First-principles data

MACE-MPA-0 (machine-learned potential) gives ScPt$_{2}$Zn$_{2}$ (space group P4/mmm, no. 123) (in the unit cell of LaPt$_{2}$Zn$_{2}$) an elastic tensor component C$_{11}$ of 91.38 GPa, an elastic tensor component C$_{12}$ of 10.01 GPa, an elastic tensor component C$_{13}$ of 55.24 GPa, an elastic tensor component C$_{33}$ of 181.8 GPa and an elastic tensor component C$_{44}$ of -8.37 GPa. r²SCAN-L predicts that TiSTe (space group R-3m) has a calculated energy gap of 0.00 eV. HSE06 hybrid DFT gives BaSnF6 (space group Fm-3m, #225) (under biaxial strain of -1.6% in the (111) plane) a unit cell dimension a of 9.100 Å, a crystal density of 3.265 g/cm^3, an average nearest-neighbour interatomic distance of 2.049 Å, a shortest bond length from Sn to its first coordination sphere of 1.974 Å, a maximum first-shell Sn–neighbour separation r$_{max}$ of 1.974 Å and a relative change in the (111) interplanar spacing of 2.518 %. r2SCAN meta-GGA predicts that Cu$_{2}$ZnGeTe$_{4}$ (space group Ama2, no. 40) (uniaxial strain ∥ [010]: -0.75%) has a cell volume per atom of 27.1 A^3/atom.